Computed values

the CaRhSb2 (100) surface (P4/nmm, no. 129) (thickness t = 10.8 Å) was studied in HSE12, where its computed band gap equals 0.00 eV.

A neutral zinc self-interstitial in Hf3In2PdPt2Zn (Cm, no. 8) (vs. pure elements, 27 atoms/cell) was studied in PBEsol (remark: doubtful: it relaxed to a cell whose proportions differ from the given one's by over 8%), where its defect formation energy equals 2.37 eV.

the Ca3CuRh (001) surface (Pmmn, no. 59) (thickness t = 12.9 Å) was studied in r2SCAN+SOC, where its surface energy equals 0.64 J/m².

AgS2Y (C2/m, no. 12) was studied in TASK, where its mean electron mass equals 0.84 electron masses.